Computed values

Within PET-MAD-S 1.6 (machine-learned potential), NbRh2Al3 (space group P4/mmm) (remark: without LO-TO splitting) is found to have an ω_max(Γ) of 385 cm⁻¹.